When a vacancy–F defect pair (VSi–FO) in ZrSiO$_{4}$ (zirconium silicate) (space group I4$_{1}$/amd, No. 141) (charge 0, spin 1/2, about Cs symmetry, nucleus: F with 2 Zr at 2.04 to 2.24 Å, part of the defect, 2.65 Å from the atom with the most spin) is calculated with hybrid DFT (HSE06) (remark: in a test radical the isotropic part was over 25% off the all-electron value), the ¹⁹F principal hyperfine coupling constant (smallest in magnitude) is -3.03 MHz, the ¹⁹F hyperfine A-tensor eigenvalue with the second-largest absolute value is -7.45 MHz, the ¹⁹F hyperfine A-tensor eigenvalue with the largest absolute value is -11.6 MHz and the core-electron contribution A$_{1c}$ to the ¹⁹F Fermi contact term is -0.46 MHz.